DFT results

Crystal; System; Functional; Remark; ²H quadrupole coupling constant C_Q [MHz]; Quadrupole asymmetry parameter η
glassy InGaZnO4; "H atom (neighbours In at 1.73 Å (which has 3 O), In at 2.08 Å (5 O); nearest O at 2.40 and 2.80 Å) at an O vacancy holding one H (charge -1; as H on metal; the missing O was bonded to 3 In and 1 Zn; nearest metals Zn at 1.5 Å, Zn at 1.7 Å, Zn at 1.8 Å, Zn at 2.4 Å and Zn at 3.2 Å)"; LAK on r2SCAN geometries; "such values missed their lab check, which had only other elements; a learned potential made the glass; metals trap two of the electrons, and in HSE06 such forms are almost never as stable as charge +1; includes a lasting rearrangement of the glass"; 0.078; 0.07